Simulation summary

Crystal & System & Functional & Remark & Isotropic ⁴⁷Ti hyperfine coupling a [MHz] & Axial ⁴⁷Ti hyperfine coupling b (A∥ = a + 2b) [MHz] \\
\hline
rutile TiO2 & Mn(Ti) center, charge -2, spin 5/2, about D2h symmetry, nucleus: Ti with 6 O at 1.87 to 1.99 Å, 3.56 Å from the atom with the most spin, mean of 4 alike & DD-PBE0 on HSE06 geometries & hardly checked against measurements for such a metal & 0.36 & -0.15 \\